compound	case	method	remark	result
interstitial H near the β-Ga$_2$O$_3$($\bar{2}$01)/a-Al$_2$O$_3$ interface	0.2 Å into the β-Ga2O3 from interface 1, bonded to 1 O at charge +1, bonded to 3 Al at charge -1	hybrid DFT (HSE06)	one site in one model; a metastable level; this method missed its lab check; includes rebonding	vertical level above valence band of β-Ga2O3 (charge -1 to 0) 0.82 eV; relaxation energy after the vertical transition (charge -1 to 0) 1.95 eV; mass-weighted displacement ΔQ between the charge states (0/-1) 2.8 amu^½ Å
oxygen vacancy (V_O) in the vicinity of the β-Ga$_2$O$_3$($\bar{2}$01)/amorphous SiO$_2$ interface	1.2 Å into the β-Ga2O3 from interface 2, at a site bonded to 3 Ga + 1 Si	hybrid DFT (HSE06)	one site in one model; a metastable level; not converged with the cell's size; this method missed its lab check; includes rebonding	vertical level above valence band of β-Ga2O3 (charge +1 to +2) 0.84 eV; relaxation energy after the vertical transition (charge +1 to +2) 3.03 eV; mass-weighted displacement ΔQ between the charge states (+2/+1) 6.8 amu^½ Å